PtCd2Zn [P4/mmm], uniaxially strained by +2% along [001]; LDA (remark: doubtful); energy relative to the unstrained structure 0.687 meV per atom